DFT results

CoNiCu2 in P-6m2, (11-20) surface, 4.9 Å film; DFT-HSE06 (remark: doubtful: the cells may be in different spin or electronic states, so their differences needn't come from the stated change); density of states within about 0.2 eV of the Fermi level 0.338 states/eV per atom; spin polarisation near the Fermi level 0.43 %; largest spin moment on one atom 2.084 μB
MgScGa in P63/mmc, (10-10) surface, 4.1 Å film; DFT-r2SCAN; density of states within about 0.2 eV of the Fermi level 1.129 states/eV per atom